First-principles data

With DFT-r2SCAN, we obtain for BaNiPdZn in R3m (remark: metallic, and in good metals electrons carry most of the heat) a ratio of bulk to shear moduli (K/G) of 2.43, a compressional wave velocity of 3.62 km s⁻¹, a transverse elastic wave velocity vt of 1.87 km s⁻¹, a mean sound velocity vm of 2.09 km s⁻¹, a Debye temperature TD of 221 K and a κ_min of 0.52 W/m·K. With DFT-r2SCAN, we obtain for Ta₂WCu in P4/mmm a real part of the dielectric constant at a wavelength of 633 nm of -1.9 and an imaginary part of the dielectric constant at a wavelength of 633 nm of 27.